Simulation summary

Calculations on the reaction O-H* + Mo(C6H6)2 → O-Mo(C6H6)(C6H6·H)* on TiN(111) covered by a complete O layer continuing the N sublattice, with H on one third of the O atoms (supercell area of 0.93 nm²) with optB88-vdW//r²SCAN+rVV10 (remark: r2SCAN+rVV10 missed its lab check on barriers; a lower path may exist; a structure isn't fully relaxed; the path was followed in a higher electronic state) yield a transition-state energy (relative to the separated reactants) of 0.71 eV.

With transition-state theory on HSE06-D3(BJ)//r²SCAN+rVV10, we obtain for the reaction F* + MoOCl4 → Cl* + MoOFCl3 on amorphous HfO2 with 6.7 F per nm² (1.19 nm² cell, gas at 10 Pa) (remark: r2SCAN+rVV10 missed its lab check on sticking probabilities; one patch of a glass that a learned potential made; the slab has a lower form; with estimated vibrations) a log10 of the net rate per site in s⁻¹, ignoring competing reactions (150 °C) of -2.8, a log10 of the net rate per site in s⁻¹, ignoring competing reactions (250 °C) of 0.3, a log10 of the net rate per site in s⁻¹, ignoring competing reactions (350 °C) of 2.2 and a log10 of the net rate per site in s⁻¹, ignoring competing reactions (450 °C) of 2.1.

Calculations on the reaction [C4H9S]* + MoCl5 → Cl* + [C4H9S]MoCl4 at a full inhibitor layer of butanethiol (bound by BuSH → C4H9S* + ½ H2; 6.1 per nm²) on bare W(110) surface (1.48 nm² slab cell, gas phase at 10 Pa) with transition-state theory on rev-vdW-DF2//r²SCAN+rVV10 (remark: not checked against measurements; each molecule is taken to wait as the bound ion; from a constrained structure, not a true saddle; other bonds change too; the top may be a constrained point on the way into the layer; with estimated vibrations) yield a log10 of the reverse rate constant in s⁻¹ (400 °C) of -2.0.

Calculations on the reaction [C6H5N]H* + Rh(acac)3 → [C6H5N]Rh(acac)2* + Hacac (Rh(acac)3 = tris(acetylacetonato)rhodium) at a full inhibitor layer of aniline (bound by aniline → C6H6N* + ½ H2; 1.9 per nm²) on bare Ru(0001) surface (1.57 nm² slab cell, gas phase at 10 Pa) with transition-state theory on rev-vdW-DF2//r²SCAN+rVV10 (remark: not checked against measurements; the top may be a constrained point on the way into the layer; with estimated vibrations) yield a log10 of the rate constant of the reaction from the adsorbed state in s⁻¹ (250 °C) of -2.7.

Calculations on the reaction O-H* + Ru(tmm)(CO)3 → O-Ru(CO)3(tmm·H)* (Ru(tmm)(CO)3 = tricarbonyl(trimethylenemethane)ruthenium) at a full inhibitor layer of benzoic acid (bound by PhCOOH + OH* → C7H5O2* + H2O; 3.4 per nm²), less one molecule per cell, on OH-terminated amorphous SiO2 (4.1 OH nm⁻²) (1.45 nm² slab cell, gas phase at 10 Pa) with transition-state theory on ωB97M-V//r²SCAN+rVV10 (remark: not checked against measurements; one patch of a glass that a learned potential made; the slab has a lower form; with estimated vibrations) yield a log10 of the rate constant of the reaction from the adsorbed state in s⁻¹ (250 °C) of -5.3.

With transition-state theory on optB88-vdW//r²SCAN+rVV10, we obtain for the reaction C4H11OSi* → CH3* + C3H8OSi* at a full inhibitor layer of methoxytrimethylsilane (bound by SiMe3(OMe) → SiC4H11O* + ½ H2; 2.6 per nm²) on bare Mo(110) (1.54 nm² cell) (remark: r2SCAN+rVV10 missed its lab check on layers' densities and losses; a higher saddle may lie on the way; other bonds change too; the products may lie far above their lowest places; with estimated vibrations) a log10 of the reverse rate constant in s⁻¹ (250 °C) of 6.9.

With transition-state theory on r²SCAN+rVV10, we obtain for the reaction [C9H21NO3Si]H* + Ru(EtCp)2 → [C9H21NO3Si]Ru(EtCp)* + EtCpH (Ru(EtCp)2 = bis(ethylcyclopentadienyl)ruthenium) at a full inhibitor layer of (3-aminopropyl)triethoxysilane (bound by APTES → SiC9H22NO3* + H*; 1.7 per nm²), less one molecule per cell, on amorphous Si3N4 surface with 4.3 NH2 nm⁻² and 4.3 NH nm⁻² (1.16 nm² slab cell, gas phase at 10 Pa) (remark: not checked against measurements; its edge-sharing tetrahedra may be unusually reactive; one patch of a glass that a learned potential made; the slab has a lower form; with estimated vibrations) a log10 of the prefactor of the reaction from the adsorbed state in s⁻¹ (250 °C) of 12.9 and a log10 of the rate constant of the reaction from the adsorbed state in s⁻¹ (250 °C) of -17.9.